First-principles data

Task: estimate the rev-vdW-DF2//r2SCAN+rVV10 result for the reaction 1/2 Cl2(g) → Cl(surface) on initially clean InP(110) after adsorption of 4.1 Cl atoms per nm² (1.47 nm² cell) (remark: r2SCAN+rVV10 missed its lab check on metals; a rebuilt layer, which a real surface needn't reach).
Answer: ΔEr averaged over the coverage interval starting at 2.7 nm⁻² and ending at this coverage -1.80 eV

Task: estimate the rev-vdW-DF2//r2SCAN+rVV10 result for the reaction HF(g) → F(surface) + 1/2 H2(g) on initially bare CoSi2(111), ending in a Si-Co-Si trilayer, after adsorbing 3.6 F per nm² (1.10 nm² cell) (remark: not checked against measurements).
Answer: mean ΔE_rxn from zero up to this coverage -1.25 eV

Task: estimate the RPBE//r2SCAN+rVV10 result for the reaction I(g) → I(surface) on clean (2×2) adatom-reconstructed Si(111) surface, with rest atoms, after uptake of 2.6 I atoms/nm² (1.53 nm² cell) (remark: r2SCAN+rVV10 missed its lab check on metals; a rebuilt layer, which a real surface needn't reach).
Answer: mean ΔE_rxn from zero up to this coverage -2.57 eV

Q: What does r2SCAN+rVV10 give for the reaction I(g) → I(surface) on tungsten (110) surface, bare before adsorption, with 3.5 × 10¹⁴ I atoms/cm² adsorbed (0.85 nm² cell) (remark: this method missed its lab check)?
A: The mean ΔE_rxn from zero up to this coverage is -3.77 eV.

Q: What does HSE06//r2SCAN+rVV10 give for the reaction HBr(g) → HBr(surface, split or whole) on initially bare 4H-SiC(11-20) after adsorption of 0.9 HBr per nm² (1.07 nm² cell) (remark: r2SCAN+rVV10 missed its lab check on metals)?
A: The mean ΔE_rxn from zero up to this coverage is -3.17 eV.

Task: estimate the RPBE//r2SCAN+rVV10 result for the reaction O(surface) + 2 HF(g) → 2 F(surface) + H2O(g) on rearranged fluorinated m-ZrO2(-111) with surface F, after 3.0 O/nm² are each replaced by 2 F (1.33 nm² cell) (remark: not checked against measurements; a rebuilt layer, which a real surface needn't reach).
Answer: ΔEr averaged over the coverage interval starting at 2.3 nm⁻² and ending at this coverage -0.70 eV

Q: What does RPBE//r2SCAN+rVV10 give for the reaction 1/2 O2(g) → O(surface) on iridium (111) surface, bare before adsorption, with 15.7 × 10¹⁴ O atoms/cm² adsorbed (0.76 nm² cell) (remark: r2SCAN+rVV10 missed its lab check; a rebuilt layer, which a real surface needn't reach)?
A: The mean ΔE_rxn from zero up to this coverage is -0.77 eV and the ΔEr averaged over the coverage interval starting at 11.8 nm⁻² and ending at this coverage is -0.23 eV.

Q: What does HSE06//r2SCAN+rVV10 give for the reaction OH(surface) + 1/2 F2(g) → F(surface) + 1/2 O2(g) + 1/2 H2(g) on reconstructed SrO-terminated tetragonal SrTiO3(001) after hydroxylation, with bridging OH on two Sr and lattice OH, in which 0.8 OH per nm² have been replaced by F (1.21 nm² cell) (remark: not checked against measurements)?
A: The mean ΔE_rxn from zero up to this coverage is -1.10 eV.

Task: estimate the r2SCAN+rVV10 result for the reaction 1/2 Cl2(g) → Cl(surface) on Ge(111) terminated with 1 ML Cl (one per top Ge atom) and carrying an extra 1.6 Cl/nm² (1.25 nm² cell) (remark: this method missed its lab check on metals; a rebuilt layer, which a real surface needn't reach).
Answer: mean ΔE_rxn from zero up to this coverage -0.58 eV

Task: estimate the r2SCAN+rVV10 result for the reaction H(g) → H(surface) on initially clean GaAs(110) after adsorption of 3.0 H atoms per nm² (1.35 nm² cell) (remark: this method missed its lab check on metals).
Answer: mean ΔE_rxn from zero up to this coverage -2.46 eV

Task: estimate the HSE06//r2SCAN+rVV10 result for the reaction Cl(g) → Cl(surface) on initially bare Si0.5Ge0.5(100), with buckled dimers (p(2×2)), after adsorbing 8.2 Cl per nm² (1.23 nm² cell) (remark: r2SCAN+rVV10 missed its lab check on metals; a rebuilt layer, which a real surface needn't reach; one random arrangement of the alloy).
Answer: mean ΔE_rxn from zero up to this coverage -3.42 eV

Q: What does r2SCAN+rVV10 give for the reaction OH(surface) + HBr(g) → Br(surface) + H2O(g) on rearranged form of hydroxylated hexagonal La2O3(0001), with OH, after replacing 7.5 OH per nm² by Br (1.20 nm² cell) (remark: not checked against measurements; a rebuilt layer, which a real surface needn't reach)?
A: The ΔEr averaged over the coverage interval starting at 5.0 nm⁻² and ending at this coverage is -0.47 eV.

Q: What does r2SCAN+rVV10 give for the reaction I(g) → I(surface) on gold (100) surface, bare before adsorption, with 3.0 × 10¹⁴ I atoms/cm² adsorbed (1.34 nm² cell) (remark: this method missed its lab check)?
A: The mean ΔE_rxn from zero up to this coverage is -2.59 eV.

Q: What does r2SCAN+rVV10 give for the reaction O(g) → O(surface) on silver (111) surface, bare before adsorption, with 13.9 × 10¹⁴ O atoms/cm² adsorbed (0.86 nm² cell) (remark: this method missed its lab check; a rebuilt layer, which a real surface needn't reach)?
A: The mean ΔE_rxn from zero up to this coverage is -3.38 eV.

Task: estimate the HSE06//r2SCAN+rVV10 result for the reaction O(surface) + F2(g) → 2 F(surface) + 1/2 O2(g) on fluorinated anatase TiO2(101) with 5.2 terminal and 5.2 bridging F per nm², after replacement of 2.6 O per nm² by 2 F each (1.16 nm² cell) (remark: not checked against measurements; a rebuilt layer, which a real surface needn't reach).
Answer: mean ΔE_rxn from zero up to this coverage -3.83 eV

Task: estimate the RPBE//r2SCAN+rVV10 result for the reaction 1/2 O2(g) → O(surface) on O-covered cubic TaN(100) at a coverage of 5.2 O atoms/nm², starting from the clean surface (0.77 nm² cell) (remark: not checked against measurements; a rebuilt layer, which a real surface needn't reach; the starting surface has a lower form).
Answer: mean ΔE_rxn from zero up to this coverage -3.83 eV and ΔEr averaged over the coverage interval starting at 2.6 nm⁻² and ending at this coverage -4.06 eV

Q: What does r2SCAN+rVV10 give for the reaction F(g) → F(surface) on palladium (111) surface, bare before adsorption, with 15.3 × 10¹⁴ F atoms/cm² adsorbed (0.79 nm² cell) (remark: this method missed its lab check; a rebuilt layer, which a real surface needn't reach; its electronic state is in doubt; r2SCAN+rVV10's magnetism here may be an artefact)?
A: The mean ΔE_rxn from zero up to this coverage is -3.09 eV.

Task: estimate the r2SCAN+rVV10 result for the reaction O(surface) + 1/2 S2(g) → S(surface) + 1/2 O2(g) on initially bare surface of amorphous Al2O3 with sulfur replacing 7.2 oxygen atoms per square nanometer (1.11 nm² cell) (remark: not checked against measurements; a rebuilt layer, which a real surface needn't reach; one patch of a glass that a learned potential made).
Answer: mean ΔE_rxn from zero up to this coverage 2.32 eV

Task: estimate the RPBE//r2SCAN+rVV10 result for the reaction O(surface) + 2 HCl(g) → 2 Cl(surface) + H2O(g) on initially bare monoclinic WO3(001), after replacing 3.7 O per nm² by 2 Cl each (1.08 nm² cell) (remark: not checked against measurements).
Answer: mean ΔE_rxn from zero up to this coverage 0.32 eV and ΔEr averaged over the coverage interval starting at 2.8 nm⁻² and ending at this coverage 0.10 eV

Task: estimate the rev-vdW-DF2//r2SCAN+rVV10 result for the reaction N(surface) + H2O(g) + 1/2 H2(g) → O(surface) + NH3(g) on initially bare NbN (100) (1.3 nm⁻² N → O) (0.78 nm² cell) (remark: not checked against measurements; a rebuilt layer, which a real surface needn't reach).
Answer: mean ΔE_rxn from zero up to this coverage 0.12 eV

Q: What does rev-vdW-DF2//r2SCAN+rVV10 give for the reaction O(surface) + 1/2 S2(g) → S(surface) + 1/2 O2(g) on initially bare α-MoO3(010), after replacing 1.5 O per nm² by S (1.29 nm² cell) (remark: not checked against measurements; the slab may be too thin)?
A: The mean ΔE_rxn from zero up to this coverage is 1.50 eV.

Q: What does RPBE//r2SCAN+rVV10 give for the reaction N(surface) + O2(g) → 2 O(surface) + 1/2 N2(g) on initially bare ZrN(100), after replacing 7.2 N per nm² by 2 O each (0.84 nm² cell) (remark: not checked against measurements; a rebuilt layer, which a real surface needn't reach)?
A: The mean ΔE_rxn from zero up to this coverage is -6.42 eV.

Task: estimate the RPBE//r2SCAN+rVV10 result for the reaction HCl(g) → HCl(surface, split or whole) on initially bare diamond(100), with symmetric dimers (2×1), after adsorbing 7.9 HCl per nm² (1.01 nm² cell) (remark: r2SCAN+rVV10 missed its lab check on metals; r2SCAN+rVV10's magnetism here may be an artefact).
Answer: mean ΔE_rxn from zero up to this coverage -2.42 eV and ΔEr averaged over the coverage interval starting at 4.0 nm⁻² and ending at this coverage -2.11 eV

Task: estimate the rev-vdW-DF2//r2SCAN+rVV10 result for the reaction OH(surface) + 1/2 F2(g) → F(surface) + 1/2 O2(g) + 1/2 H2(g) on GaN(10-10) whose top Ga and N atoms carry one OH and one H respectively, after F has displaced 1.0 OH per nm² (0.99 nm² cell) (remark: not checked against measurements).
Answer: mean ΔE_rxn from zero up to this coverage -0.51 eV

Task: estimate the rev-vdW-DF2//r2SCAN+rVV10 result for the reaction OH(surface) + HBr(g) → Br(surface) + H2O(g) on hydroxyl-covered MgO(111) with a starting bridging OH coverage of 13.1 nm⁻², after ligand exchange of 1.1 OH per nm² for Br (0.92 nm² cell) (remark: not checked against measurements).
Answer: mean ΔE_rxn from zero up to this coverage -0.37 eV

Q: What does RPBE//r2SCAN+rVV10 give for the reaction HCl(g) → HCl(surface, split or whole) on surface obtained by adsorbing 7.5 HCl per nm² on bare a-HfO2 (1.20 nm² cell) (remark: not checked against measurements; a rebuilt layer, which a real surface needn't reach; one patch of a glass that a learned potential made)?
A: The mean ΔE_rxn from zero up to this coverage is -0.76 eV and the ΔEr averaged over the coverage interval starting at 5.0 nm⁻² and ending at this coverage is -0.40 eV.

Q: What does RPBE//r2SCAN+rVV10 give for the reaction F(g) → F(surface) on rhodium (111) surface, bare before adsorption, with 4.0 × 10¹⁴ F atoms/cm² adsorbed (0.75 nm² cell) (remark: r2SCAN+rVV10 missed its lab check; r2SCAN+rVV10's magnetism here may be an artefact)?
A: The mean ΔE_rxn from zero up to this coverage is -3.20 eV.

Q: What does (RPA+rSE)@PBEsol//r2SCAN+rVV10 give for the reaction O(surface) + 2 HBr(g) → 2 Br(surface) + H2O(g) on initially bare bixbyite Y2O3(111), after replacing 6.2 O per nm² by 2 Br each (1.94 nm² cell) (remark: not checked against measurements; a rebuilt layer, which a real surface needn't reach; rSE may overbind here)?
A: The mean ΔE_rxn from zero up to this coverage is -1.95 eV.

Task: estimate the r2SCAN+rVV10 result for the reaction NH2(surface) + 1/2 F2(g) → F(surface) + 1/2 N2(g) + H2(g) on β-Si3N4(10-10) (4.5 NH2/nm², 4.5 NH/nm²) after F substitution of 3.0 NH2/nm² (1.32 nm² cell) (remark: not checked against measurements).
Answer: mean ΔE_rxn from zero up to this coverage -2.91 eV

Q: What does RPBE//r2SCAN+rVV10 give for the reaction NH3(g) → N(surface) + 3/2 H2(g) on molybdenum (211) surface, bare before adsorption, with 16.5 × 10¹⁴ N atoms/cm² adsorbed (0.97 nm² cell) (remark: r2SCAN+rVV10 missed its lab check; a rebuilt layer, which a real surface needn't reach; its electronic state is in doubt; r2SCAN+rVV10's magnetism here may be an artefact)?
A: The mean ΔE_rxn from zero up to this coverage is 0.03 eV.

Q: What does r2SCAN+rVV10 give for the reaction O(surface) + 2 HF(g) → 2 F(surface) + H2O(g) on initially bare (110) surface of rutile GeO2 after exchanging 8.4 oxygen atoms per square nanometer for 2 fluorine atoms apiece (1.07 nm² cell) (remark: not checked against measurements; sensitive to the slab's thickness)?
A: The mean ΔE_rxn from zero up to this coverage is -1.06 eV and the ΔEr averaged over the coverage interval starting at 5.6 nm⁻² and ending at this coverage is -0.59 eV.

Q: What does r2SCAN+rVV10 give for the reaction 1/2 S2(g) → S(surface) on aluminum (100) surface, bare before adsorption, with 9.4 × 10¹⁴ S atoms/cm² adsorbed (1.27 nm² cell) (remark: this method missed its lab check; a rebuilt layer, which a real surface needn't reach)?
A: The mean ΔE_rxn from zero up to this coverage is -2.62 eV and the ΔEr averaged over the coverage interval starting at 6.3 nm⁻² and ending at this coverage is -2.48 eV.